Simulation summary

According to DFT (PBEsol), Hf3TiVN5 (Imm2, #44) (ε = +2% along [010], all other strain components zero) (remark: doubtful) has a density of states within about 0.2 eV of the Fermi level of 0.551 states/eV per atom.
According to rev-vdW-DF2, MoVSn2Se8 (P2/m, #10) has a volume of 23.2 Å³ per atom.
According to DFT (PBE), HfZrO4 (I41/a) (+0.5% uniaxial strain along [001]) has a mean electron effective mass of 0.88 electron masses.
According to GW (G₀W₀@PBE), BaAl2HfO6 (P4/mmm, #123) (constrained to the SrAl2HfO6 lattice) has a computed band gap of 3.58 eV.
At the DFT (PBE) level, CdHg2Zn5Te8 (Pm) (remark: doubtful: it includes the strain energy of another functional's geometry) shows a formation energy of -0.23 eV per atom.
At the r2SCAN meta-GGA level, CdSiNSb (P3m1, #156) (+1.5% uniaxial deformation along [1-100]) shows a lowest optical phonon at the zone centre (negative if imaginary) of 68.83 cm⁻¹.
At the MACE-MPA-0 (machine-learned potential) level, Ta2VN3 (P3) shows a lowest optical phonon at the zone centre (negative if imaginary) of 91.93 cm⁻¹.
According to PBE+U, La2FeSiO6 (P-1, #2) has a largest spin moment on one atom of 3.720 μB.
According to HSE06 hybrid DFT, LiCrS2 (C2/m, #12) ((001) biaxial strain, ε = -0.8%) has a net magnetic moment of 0.00 μB per atom.
At the PBE+D3(BJ) level, TiPtS4 (P2/m, #10) (at 1.5 GPa) shows a lowest optical phonon at the zone centre (negative if imaginary) of -200.1 cm⁻¹.
According to PBE+D3, Be3Cd4SeTe6 (Cm, #8) has a volume of 28.0 Å³ per atom.
According to DFT (PBEsol), Sc2CS (P3m1) has a computed smallest direct gap of 1.301 eV.
According to r2SCAN+D3(BJ), Mg3Ga2O5Cl2 (I4/mmm, #139) (remark: doubtful: it includes the strain energy of another functional's geometry) has a formation energy of -2.08 eV per atom.
At the DFT (PBE) level, WMoRu6 (P-6m2, #187) (-2% uniaxial deformation along [0001]) shows a mean transverse strain of 0.556 %.
According to r2SCAN meta-GGA, SnGeSi2O8 (Pm, #6) has a lattice constant a of 4.355 Å, a lattice constant b of 2.863 Å, a lattice constant c of 8.863 Å, a density of 5.643 g/cm³, a mean distance to the nearest neighbour of 1.829 Å and a β of the conventional cell of 90.11 °.
According to r2SCAN meta-GGA, Ti2SiGe (C2/m, #12) has a density of states within about 0.2 eV of the Fermi level of 0.496 states/eV per atom.
When unstrained Ga0.5In0.5Sb (alloy, F-43m) is measured, the band gap is 0.34 eV. According to WC, CuPt-ordered InGaSb2 ((11-20) biaxial strain, ε = +1%) has a computed band gap of 0.00 eV.
At the DFT-LDA level, zirconium titanate (ZrTiO4) (I-4m2, #119) (-1.2% uniaxial deformation along [110]) shows an energy relative to the unstrained cell of 0.780 meV/atom and a uniaxial stress, positive in tension of -1.593 GPa.
According to PET-MAD-S 1.6 (machine-learned potential), GaAlNP (P3m1) has a lowest optical phonon at the zone centre (negative if imaginary) of 146.2 cm⁻¹.
According to DFT (PBE), Zr2Mo2InTe8 (Imm2, #44) ((001) biaxial strain, ε = +0.5%) has a density of states within about 0.4 eV of the Fermi level of 0.360 states/eV per atom, a spin polarisation near the Fermi level of -5.51 %, a largest spin moment on one atom of 0.151 μB, an energy relative to the unstrained cell of 0.243 meV/atom and a mean in-plane stress, positive in tension of 0.370 GPa.
At the PET-OMat-S (machine-learned potential) level, LiPd3 (Pm-3m) shows a volume of 14.6 Å³ per atom.
At the r2SCAN meta-GGA level, In3Ga2AlP6 (Cm) shows a formation energy of -0.46 eV per atom.
According to DFT (PBEsol), Mn2SbAs (P-6m2, #187) has a density of states within about 0.2 eV of the Fermi level of 0.592 states/eV per atom, a mean Fermi velocity of 3.733 10⁵ m/s, a spin polarisation near the Fermi level of -2.49 % and a largest spin moment on one atom of 3.012 μB.
According to DFT (PBE), LaCuHf2O6 (P4/mmm, #123) has a formation energy of -2.78 eV per atom.